First-principles data

When Ag3FeF8 (P1, #1) is calculated with r²SCAN+U, the second-order elastic constant C11 is 29.8 GPa, the second-order elastic constant C12 is 25.7 GPa, the second-order elastic constant C13 is 26.6 GPa, the second-order elastic constant C22 is 51.4 GPa, the second-order elastic constant C23 is 35.5 GPa and the second-order elastic constant C33 is 97.1 GPa.
When Sc3SeS3 (I4132, #214) is calculated with r2SCAN, the σ_abs/V for a small spherical nanoparticle in water at λ = 400–700 nm is 3.8 μm²/μm³ and the σ_abs/V for a small spherical nanoparticle in water at λ = 700–1350 nm is 13 μm²/μm³.
We ran r²SCAN+rVV10 on C24H22N4O6 (P-1, #2) and found that its hole mass 10° off the c-axis is 11 m_e and its valence-band hole effective mass at an angle of 9° to the reciprocal axis a* is 28 m_e.
We ran HSE06 on KLi2Pu2O7 (C2/m, #12) and found that its computed bandgap energy is 1.9 eV.
We ran r2SCAN on Ca2Ag2In (Immm, #71) and found that its visible transmittance T_vis at a film thickness of 10 nm is 42 %, its hyperbolic bandwidth is 0.00 eV and its average interband ε₂ between 800 and 2500 nm is 46.
We ran r²SCAN with spin–orbit coupling on CsHg3Cl7 (C2/m, #12) and found that its r2SCAN gap with SOC is 2.64 eV.
We ran r²SCAN+rVV10 on Tl2SrZrSe4 (P2/m, #10) and found that its E_f is -1.3 eV per atom.
When Sn3AsTe2 (C2/c, #15) is calculated with r²SCAN+rVV10, the bulk resistivity times mean free path along the axis where the product is largest is 22.2 ×10⁻¹⁶ Ω m².
When Ca2MgRh4Sb3 (P-4m2, #115) is calculated with r2SCAN, the 4d-projected electron count per Rh site in the occupied bands is 8.7, the band center ε_4d − EF of occupied Rh states is -2.52 eV, the 5s-projected electron count per Sb site in the occupied bands is 1.6, the band center ε_5s − EF of occupied Sb states is -10.31 eV, the 5p-projected electron count per Sb site in the occupied bands is 3.7 and the band center ε_5p − EF of occupied Sb states is -3.89 eV.
We ran r2SCAN on BaSr2PbF8 (I4/mmm, #139) and found that its E_f is -3.8 eV per atom.
We ran r2SCAN on Cs2RuF6 (I4/mmm, #139) and found that its largest spin magnetic moment in an atom-centered sphere is 1.16 μ_B.
When YSc3Fe8 (R3m, #160) is calculated with r2SCAN, the computed bandgap energy is 0.0 eV.
When Cs3Y2ScS6 (C2/m) is calculated with r²SCAN+rVV10, the mh* along a is 0.70 m_e, the hole effective mass along the b axis is 0.70 m_e and the out-of-plane hole effective mass (⊥ ab) is 5.0 m_e.
When Ti5NbC3 (C2/m) is calculated with r2SCAN, the electronic DOS at the Fermi energy is 0.56 per eV per atom.
We ran r²SCAN+U+rVV10 on Mn(N2H5)2(SO4)2 (P-1) and found that its closest N–H contact distance is 1.02 angstrom, its closest S–O contact distance is 1.48 angstrom and its closest Mn–O contact distance is 2.17 angstrom.
We ran HSE06 on BaTiO3 (P21/m) and found that its computed bandgap energy is 5.3 eV. Experimentally, BaTiO3 (perovskite, P4mm) has a band gap of 3.22 eV.
We ran r2SCAN on YMg14Ti (Pm, #6) and found that its second-order elastic constant C46 is -5.1 GPa.
When RbNa2Cu3As2 (R-3m, #166) is calculated with r²SCAN shifted to the HSE06 gap, the computed absorption onset energy minus bandgap is 0.01 eV, the direct absorption edge (α = 10 μm⁻¹) is 1.91 eV, the direct absorption coefficient at 589 nm is 18 per μm and the η_max of an ideal 0.5 μm thick solar cell (direct transitions only) is 32.6 %.
When Na4Sc3US8 (R-3m) is calculated with r2SCAN, the 3d-projected electron count per Sc site in the occupied bands is 1.6, the 6d-projected electron count per U site in the occupied bands is 2.3, the 5f-projected electron count per U site in the occupied bands is 3.1, the band center ε_5f − EF of occupied U states is -0.92 eV, the 3p-projected electron count per S site in the occupied bands is 4.9 and the band center ε_3p − EF of occupied S states is -4.04 eV.
When ScZr2 (Cmcm) is calculated with r2SCAN, the closest Sc–Zr contact distance is 3.17 angstrom.
When Ba3CaU2O9 (P-3m1, #164) is calculated with r²SCAN+U, the 2p-projected electron count per O site in the occupied bands is 4.9 and the occupied O 2p band center relative to the valence band maximum is -2.94 eV.
When trinickel aluminide (Pmmn, #59) is calculated with r2SCAN, the mean Bader atomic volume of nickel is 13.0 Å3 and the mean Bader atomic volume of aluminum is 5.1 Å3.
When Ta4Ni2C (Fd-3m, #227) is calculated with r2SCAN, the 5d-projected electron count per Ta site in the occupied bands is 4.0, the band center ε_5d − EF of occupied Ta states is -2.62 eV, the 3d-projected electron count per Ni site in the occupied bands is 8.7, the band center ε_3d − EF of occupied Ni states is -2.34 eV, the 2p-projected electron count per C site in the occupied bands is 3.3 and the band center ε_2p − EF of occupied C states is -4.58 eV.
When FeCoPd4 (C2/m) is calculated with r2SCAN, the unscreened plasma frequency is 5.65 eV, the rms electron group velocity at EF is 6.04 ×10⁵ m/s, the resistivity–mean free path product (ρλ) is 11.2 ×10⁻¹⁶ Ω m², the plasma frequency along the direction where it is lowest is 5.45 eV, the ωp,max is 5.87 eV and the ρλ product along the best axis is 10.6 ×10⁻¹⁶ Ω m².
When Li7NbO6 (R3, #146) is calculated with r2SCAN, the shear modulus of elasticity is 62.5 GPa, the Young modulus is 156 GPa, the lateral contraction ratio ν is 0.25, the D_calc is 3.08 g/cc, the bulk modulus is 102 GPa and the A^U is 0.42.
We ran r2SCAN on La3IrIn3Sn2 (P-62m) and found that its K0 is 69 GPa.
When SrPdIn2 (Cmcm, #63) is calculated with r2SCAN (remark: metallic, and in good metals electrons carry most of the heat), the Wiedemann–Franz electronic thermal conductivity at room temperature is 34 W/m-K, the K/G is 1.98, the longitudinal wave velocity is 3.50 km/s, the shear wave velocity is 1.92 km/s, the average elastic wave velocity vm is 2.14 km/s, the Debye characteristic temperature is 219 K and the minimum lattice thermal conductivity is 0.48 W/m-K.
We ran r2SCAN on La2Au2Zn3 (C2/m, #12) and found that its real part of the dielectric function at 633 nm is -10 and its Im(ε) at 633 nm is 15.
We ran r²SCAN+rVV10 shifted to the HSE06 gap on FrK2Au3Bi2 (R-3m, #166) and found that its n(0) is 3.34, its ε∞ is 11.2, its real part of the complex refractive index at 589 nm is 4.25, its birefringence in the long-wavelength limit is 0.193, its birefringence at 589 nm is 0.372 and its direct absorption edge (α = 1 μm⁻¹) is 1.39 eV.
When Y2NiSn2 (C2/m, #12) is calculated with r2SCAN, the electric field gradient Vzz at Ni is -2.09 ×10²¹ V/m², the Ni-site field-gradient asymmetry parameter is 0.64, the Ni quadrupolar coupling magnitude is 8.19 MHz and the position of the highest-frequency peak in the nickel NQR spectrum is 4.37 MHz.
When scheelite-type CsTcO4 (I41/a) is calculated with r²SCAN shifted to the HSE06 gap, the no(589 nm) is 1.89 and the c-axis refractive index at 589 nm is 1.88.
We ran r2SCAN on Li2CeAgBi2 (P-3m1, #164) and found that its E_f is -0.7 eV per atom.